Computed values

underdense amorphous InGaZnO4 of density 5.53 g/cm³, Zn atom (bonded to 4 O; 3.38 Å from the defect) at an O vacancy holding two H (charge +2; as one H on metal and a hydroxyl; the missing O was bonded to 2 In and 1 Zn; nearest metals In at 2.1 Å, In at 2.1 Å, Zn at 2.6 Å, Zn at 3.6 Å and Zn at 3.6 Å) by r2SCAN (remark: such values missed their lab check; a learned potential made the glass) → ⁶⁷Zn quadrupole coupling constant (C_Q) -20.6 MHz, asymmetry parameter η of the electric field gradient tensor 0.36